## Na2CdSTe (Cm)
GGA-PBEsol results
calculated electronic band gap: 1.33 eV

## Bi2SO6 (C2/c)
HSE results
calculated electronic band gap: 4.03 eV